ordered Hf0.5Zr0.5O2 in Pc, pair made of a fluorine dopant on an oxygen site and a lanthanum dopant on a zirconium site, polar orthorhombic phase, Hf and Zr in alternate (001) planes, charge 0, on the O site with 2 Zr at 2.04 to 2.16 Å and 1 Hf at 2.13 Å, atom: Hf with 6 O at 2.04 to 2.29 Å and 1 F at 2.11 Å, 2.1 Å from the defect / PBEsol ΔSCF on r²SCAN geometries (remark: such values missed their lab check, which had only other elements; the frozen core may make Hf's shifts 10 to 20% too large) / Hf 4f core-level binding energy shift from the defect-free crystal 0.13 eV